Calculated properties

initially bare TiN(100), then modified (N replaced by 2 O: 8.4 per nm²), recoil ejection of TiO from the surface, kick along the outward normal to the group TiO as a whole with ligands that it shared with its neighbours, which has 3 Ti-O and 1 O-Ti bonds to the surface and whose Ti lies 0.61 Å below the highest atom, 0.71 nm² cell at 0 K / DFT (r2SCAN) / average Ti-O bond length to the surface before the kick: 1.85 Å / pre-recoil O–Ti bond distance between the kicked species and the surface: 1.83 Å / Ti-O bond length within the group before the kick: 1.82 Å / total Bader charge of the group before recoil: 1.01 e / QTAIM charge of the kicked Ti atom prior to the kick: 2.14 e / average net atomic charge (Bader) per O atom bonded to it before the recoil is applied: -1.17 e